Calculated properties

formula	symmetry	theory	E_form [eV/atom]
Ti4Sn2C3	R-3m, #166	r2SCAN	-0.76